At the PBEsol level, AuIn3As2Te2 [P-4m2] shows a frequency of the lowest Γ-point optical mode (negative values denote imaginary frequencies) of 19.42 cm⁻¹.
At the MACE-MPA-0 (machine-learned potential) level, RhSn2 [I4/mcm] (+2% (001) biaxial strain) shows a frequency of the lowest Γ-point optical mode (negative values denote imaginary frequencies) of 74.88 cm⁻¹.